Calculated properties

We ran HSE06 on r2SCAN geometries on an In atom (bonded to 6 O; 3.49 Å from the defect) at an O vacancy holding one H (charge +1; as H on metal; the missing O was bonded to 2 In and 1 Ga; nearest metals Ga at 1.9 Å, In at 2.1 Å, In at 2.5 Å, Ga at 3.5 Å and In at 3.5 Å) in melt-quenched amorphous InGaZnO4 (quench rate 270 K/ps) (remark: such values missed their lab check, which had only other elements; a learned potential made the glass) and found that its indium-115 quadrupolar coupling C_Q is -221 MHz.